Calculated properties

Task: estimate the HSE06 on r2SCAN geometries result for a Ga atom (bonded to 4 O; 2.25 Å from the defect) at an O vacancy (charge 0; the missing O was bonded to 1 In, 2 Ga and 1 Zn; nearest metals In at 1.6 Å, Zn at 2.0 Å, Ga at 2.3 Å, Ga at 2.5 Å and Ga at 2.8 Å) in amorphous InGaZnO₄ (a-InGaZnO₄) (remark: such values missed their lab check; a learned potential made the glass).
Answer: ⁷¹Ga quadrupole coupling C_Q (eQV_zz/h) 40.3 MHz